According to PBEsol ΔSCF on r2SCAN+rVV10 geometries, a Y atom (in C10H10Y; bonded to 10 C, and to 2 O of the surface) of the adsorbed product of the step O-H* + YCp3 → O-Y(C5H5)2* + CpH on α-cristobalite SiO$_2$(101) with 4.9 Q³ silanols/nm² (coverage 0.61 per nm²) (remark: not checked against measurements; the product may have lower forms; less sure for a transition metal in a compound) has a core-level Y 3d5/2 binding-energy shift (relative to Y bonded to 15 C in gaseous YCp3) of -0.35 eV.
At the r2SCAN ΔSCF on r2SCAN+rVV10 geometries level, a surface Y atom (bonded to 5 O, and to O of the adsorbate; 1.4 Å below the adsorbate-free surface's top heavy atom; one of 3 alike) beside reacted acetic acid (split into C2H3O2 (on Y) and H (on O)) on bixbyite-phase Y$_2$O$_3$ (111) surface after fluorination (3.1 × 10¹⁴ bridging F atoms/cm²) (coverage 0.52 per nm²) (remark: its lab check passed, but had no case like this; other products may be lower; less sure for a transition metal in a compound) shows an Y 3d5/2 relative binding energy (substrate line set to zero) of 0.51 eV, an initial-state component of the Y 3d5/2 binding energy shift with respect to the substrate line of 0.48 eV and a core-hole screening contribution to the Y 3d5/2 BE shift relative to the substrate signal of 0.03 eV.